crystal, functional, remark, result
orthorhombic ZrPtGe(001) grown on tetragonal ZnF2(110), r2SCAN+rVV10, this method failed a lab check: work of separation, ideal work of separation 1.33 J m⁻²
cubic VN(100) on a monoclinic ScAl3N4(010) [wurtzite (11-20)] substrate, r2SCAN+rVV10 with HSE06 band edges, this method failed a lab check: a barrier's change between two metals on one substrate, n-type barrier height 2.37 eV; p-type barrier height 2.67 eV